DFT results

tetragonal Zr3Au2In (space group P4/mmm), neutral Zr-site vacancy (next to 8 Au and 4 Zr), 24-atom cell, from the pure elements
functional: DFT-r2SCAN
formation enthalpy: 2.01 eV

monoclinic YPtSi2 (space group P21/m), neutral Si-site vacancy (4-fold site), 32-atom cell, from the pure elements
functional: DFT-PBEsol
formation enthalpy: 1.72 eV

La3N2S (space group P-3m1), neutral N vacancy, 24-atom cell, from the pure elements
functional: SevenNet-0 (machine-learned potential)
formation enthalpy: 3.16 eV

SrGa2O4 (space group I-42d), neutral O vacancy, 28-atom cell, from the pure elements
functional: DFT (LDA)
remark: doubtful: it includes the strain energy of another functional's geometry
formation enthalpy: 4.97 eV

cubic Cr2Ir (space group Fd-3m), neutral Cr-site vacancy, 24-atom cell, Ir-rich
functional: DFT-HSE06
remark: doubtful: it includes the strain energy of another functional's geometry
formation enthalpy: 1.61 eV

orthorhombic MgRuAs (space group Pnma), neutral N at an interstitial site, 24-atom cell, from the pure elements
functional: DFT-PBEsol
formation enthalpy: 1.16 eV

monoclinic Sr2CaPt7Si2 (space group C2/m), neutral Pt-site vacancy (site 2 of 3), 36-atom cell, from the pure elements
functional: PET-OMat-S (machine-learned potential)
formation enthalpy: 2.06 eV

rhombohedral Y8As4PSe3 (space group R-3m), neutral O at an interstitial site, 32-atom cell, from the pure elements
functional: DFT-r2SCAN
formation enthalpy: -3.23 eV

CaCu11Si (space group P-1), neutral H interstitial, 26-atom cell, from the pure elements
functional: DFT-PBEsol
formation enthalpy: -0.14 eV

cubic V6IrAl (space group Pm-3), neutral Ir-site vacancy, 32-atom cell, from the pure elements
functional: optB88-vdW
remark: doubtful: it includes the strain energy of another functional's geometry
formation enthalpy: 5.17 eV

trigonal Ga6PSb5 (space group P3m1), neutral Sb-site vacancy (site 1 of 5), 36-atom cell, from the pure elements
functional: r2SCAN+rVV10
remark: doubtful
formation enthalpy: 3.03 eV

Y2Ni4ZnAs3 (space group P-4m2), neutral Y vacancy, 30-atom cell, from the pure elements
functional: r2SCAN+rVV10
formation enthalpy: 4.49 eV

monoclinic Mg2La3In4 (space group C2/m), neutral La-site vacancy (site 2 of 2), 36-atom cell, from the pure elements
functional: WC
remark: doubtful: it includes the strain energy of another functional's geometry
formation enthalpy: 2.62 eV

Ti4GaGe7 (space group C2), neutral Ga-on-Ge antisite (site 5 of 5), 48-atom cell, from the pure elements
functional: PET-OMat-S (machine-learned potential)
formation enthalpy: -0.11 eV

tetragonal FeWO4Cl (space group P4/nmm), neutral W-site vacancy, 28-atom cell, from the pure elements
functional: optB88-vdW
remark: not the ground state; doubtful: it includes the strain energy of another functional's geometry
formation enthalpy: 11.30 eV

HfCr2 (space group Fd-3m), neutral Hf vacancy, 24-atom cell, Hf-rich
functional: AM05
remark: doubtful: it includes the strain energy of another functional's geometry
formation enthalpy: 5.92 eV

orthorhombic AuAg5In2 (space group Pbam), neutral Au-site vacancy, 32-atom cell, from the pure elements
functional: DFT-PBEsol
formation enthalpy: 0.85 eV

NbRu4CuAl4 (space group Amm2), neutral Ru-on-Al antisite (next to 6 Al, 2 Cu and 6 Ru), 40-atom cell, from the pure elements
functional: DFT-PBEsol
formation enthalpy: 2.15 eV

triclinic Sr3Ga8 (space group P-1), neutral Ga-site vacancy (site 2 of 4), 44-atom cell, Ga-rich
functional: DFT-PBEsol
formation enthalpy: 1.77 eV

cubic Fe11Ge5 (space group Pm-3m), neutral Fe antisite on the Ge site (site 2 of 3), 32-atom cell, Ge-rich
functional: PET-OMat-S (machine-learned potential)
formation enthalpy: 0.67 eV

Au3In4Sn2 (space group I-4m2), neutral Au vacancy (next to 4 In and 4 Sn), 45-atom cell, from the pure elements
functional: PET-MAD-S 1.6 (machine-learned potential)
formation enthalpy: 0.91 eV

trigonal FeCo8Ni3 (space group P-31m), neutral Fe antisite on the Ni site (site 1 of 2), 36-atom cell, from the pure elements
functional: PET-OMat-S (machine-learned potential)
formation enthalpy: -0.10 eV

ScIn2Ga3N6 (space group Cm), neutral In-on-Ga antisite (site 1 of 3), 36-atom cell, from the pure elements
functional: DFT-HSE06
remark: doubtful: it includes the strain energy of another functional's geometry
formation enthalpy: 1.21 eV

trigonal ordered Ta0.5Nb0.5C (space group P31m), neutral interstitial Ta, 36-atom cell, from the pure elements
functional: DFT-PBEsol
formation enthalpy: 0.07 eV

Zr2Pd2Cu2GaAl (space group P-4m2), neutral Pd-on-Cu antisite, 32-atom cell, from the pure elements
functional: r2SCAN+D3(BJ)
formation enthalpy: -0.71 eV

tetragonal RbCuCl3 (space group I4/mmm), neutral O at an interstitial site, 30-atom cell, from the pure elements
functional: r2SCAN+D3(BJ)-ATM
remark: doubtful: it includes the strain energy of another functional's geometry
formation enthalpy: 0.60 eV

trigonal Bi5SbTe9 (space group P3m1), neutral Bi-site vacancy (site 1 of 5), 45-atom cell, from the pure elements
functional: rVV10
formation enthalpy: 2.44 eV

RhPt5Zn6 (space group P2/m), neutral Zn vacancy (next to 7 Pt, 1 Rh and 4 Zn), 24-atom cell, from the pure elements
functional: DFT-r2SCAN
formation enthalpy: 2.10 eV

YScSe2 (space group P4/mmm), neutral Y interstitial, 32-atom cell, from the pure elements
functional: DFT-r2SCAN
remark: doubtful: a label or description may not fit the structure that was computed
formation enthalpy: 3.06 eV

tetragonal K3In2Br5 (space group I4/mmm), neutral K-site vacancy (site 1 of 2), 30-atom cell, from the pure elements
functional: AM05
remark: doubtful: it includes the strain energy of another functional's geometry
formation enthalpy: 3.44 eV

Hf2Zr4TiN7 (space group Cm), neutral N vacancy (site 6 of 7), 42-atom cell, from the pure elements
functional: DFT-r2SCAN
formation enthalpy: 3.59 eV

orthorhombic Ca7In3O2 (space group Cmmm), neutral O-site vacancy, 24-atom cell, from the pure elements
functional: DFT-r2SCAN
formation enthalpy: 6.97 eV